Calculated properties

## GaAs(110)–HfO2 interface structure, mean line of the regular Hf atoms inside the amorphous HfO2 in a stack
PBEsol on HSE06 geometries results
remark: one small model of the interface; the frozen core made Hf's shifts 21% too large in test molecules
standard deviation of the site-resolved initial-state Hf 4f XPS shifts: 0.19 eV

## a-HfO2 between ruthenium (0001) contacts, mean line of the regular Hf atoms 3 to 5.5 Å from the metal in the amorphous HfO2 in a stack
PBEsol on r2SCAN geometries results
remark: one small model of the interface; the stack has a lower, rebuilt form; the frozen core made Hf's shifts 21% too large in test molecules
standard deviation of the site-resolved initial-state Hf 4f XPS shifts: 0.29 eV

## amorphous La2O3 on amorphous HfO2, mean line of the regular Hf atoms inside the amorphous HfO2 in a stack
PBEsol on HSE06 geometries results
remark: one small model of the interface; the frozen core made Hf's shifts 21% too large in test molecules
standard deviation of the site-resolved initial-state Hf 4f XPS shifts: 0.27 eV

## (100)-oriented orthorhombic HfO2 on amorphous SiO2, mean line of the regular Hf atoms inside the orthorhombic HfO2 in a stack
PBEsol on HSE06 geometries results
remark: one small model of the interface; the frozen core made Hf's shifts 21% too large in test molecules
standard deviation of the site-resolved initial-state Hf 4f XPS shifts: 0.08 eV

## monoclinic HfO2(010) between Pt(111) electrodes, mean line of the regular Hf atoms 3 to 5.5 Å from the metal in the monoclinic HfO2(010) in a stack
PBEsol on r2SCAN geometries results
remark: one small model of the interface; the frozen core made Hf's shifts 21% too large in test molecules
standard deviation of the site-resolved initial-state Hf 4f XPS shifts: 0.28 eV

## metal-insulator-metal stack (amorphous HfO2, Ti3AlC(001) electrodes), mean line of the regular Hf atoms 3 to 5.5 Å from the metal in the amorphous HfO2 in a stack
PBEsol on r2SCAN geometries results
remark: one small model of the interface; the frozen core made Hf's shifts 21% too large in test molecules
standard deviation of the site-resolved initial-state Hf 4f XPS shifts: 0.31 eV